Task: estimate the mBEEF result for MnO3Cl (space group Cmc2_1) (P = 6 GPa).
Answer: computed band gap 1.92 eV

Task: estimate the rVV10 result for GaBNP (space group Cmm2).
Answer: computed band gap 0.57 eV

Task: estimate the HSE12 result for Pd5AuSn3 (space group P6_3/mcm).
Answer: computed band gap 0.00 eV

Q: What does DFT (r2SCAN) give for NiTi (space group P31m) (at 4 GPa)?
A: The computed band gap is 0.00 eV.
When NiTi (austenite, Pm-3m) at ambient pressure is measured, the band gap is 0 eV (metallic, no gap).

Task: estimate the r2SCAN+rVV10 result for BaSrCaFeO6 (space group I-4m2).
Answer: computed band gap 0.00 eV

Task: estimate the DFT (r2SCAN) result for SrAu2SnSe4 (space group I222) (P = 4 GPa).
Answer: computed band gap 0.52 eV

Task: estimate the HSE06+D3(BJ) result for C10H10Cl4N2Pt (space group C2/m).
Answer: computed band gap 2.01 eV

Task: estimate the r2SCAN+rVV10 result for MnRe2O8 (space group P-3m1) (+1.5% biaxial strain in the (0001) plane, other dimensions held) (remark: not the ground state).
Answer: computed band gap 2.13 eV

Q: What does DFT (r2SCAN) give for Fe7Si2O12 (space group C2/c)?
A: The computed band gap is 0.00 eV.

Q: What does DFT (r2SCAN) give for Rb2CoF6 (space group Fm-3m) (under uniaxial strain of -3.6% in the [001] direction) (remark: doubtful)?
A: The computed band gap is 0.88 eV.

Task: estimate the DFT (LDA) result for C2N2Se (space group Cmce) (P = 8 GPa).
Answer: computed band gap 2.13 eV

Task: estimate the HSE12 result for TaGe2 (space group Pnma).
Answer: computed band gap 0.00 eV
When TaGe2 (phase not stated) is measured, the band gap is 0 eV (metallic, no gap).

Q: What does hybrid DFT (HSE06) give for IrCo6Pt5 (space group Cmmm)?
A: The computed band gap is 0.00 eV.

Q: What does HISS give for Nb2PdS4 (space group C2/m)?
A: The computed band gap is 0.00 eV.

Task: estimate the DD-RSH-CAM result for CS14 (space group R-3m) (P = 0.5 GPa).
Answer: computed band gap 4.45 eV

Task: estimate the GW (G0W0@PBEsol) result for CuSbS2 (space group Pnma) (at 3 GPa).
Answer: computed band gap 1.30 eV
In experiments on CuSbS2 (Pnma) at ambient pressure, the band gap is 1.5 eV (approximate).

Q: What does DFT (r2SCAN) give for MgSnB4 (space group P6/mmm)?
A: The computed band gap is 0.00 eV.

Q: What does hybrid DFT (HSE06) give for BaRhIrSn2 (space group I-4m2)?
A: The computed band gap is 0.00 eV.

Task: estimate the HISS result for Mo5Ge3 (space group I4/mcm) (+0.75% uniaxial strain along [001]).
Answer: computed band gap 0.00 eV
When unstrained Mo5Ge3 (I4/mcm) is measured, the band gap is 0 eV (metallic, no gap).

Task: estimate the r2SCAN+SOC result for ordered CaNbSn0.5Ge0.5 (space group Cmcm) (under uniaxial strain of +0.5% in the [010] direction).
Answer: computed band gap 0.00 eV

Q: What does M06-2X give for PbCdSTe (space group R3m) (P = 1 GPa)?
A: The computed band gap is 3.12 eV.

Q: What does mBEEF give for HfTa3CN2 (space group Imm2)?
A: The computed band gap is 0.00 eV.

Task: estimate the HSEsol result for HfPd2In (space group P4/mmm) (under uniaxial strain of +1.5% in the [100] direction).
Answer: computed band gap 0.00 eV
Measurements on unstrained HfPd2In (Heusler, Fm-3m) find a band gap of 0 eV (a metal, no gap).

Task: estimate the optB86b-vdW result for Sn2Pb2GeSTe4 (space group Imm2) (+1% equibiaxial strain in (001)).
Answer: computed band gap 0.61 eV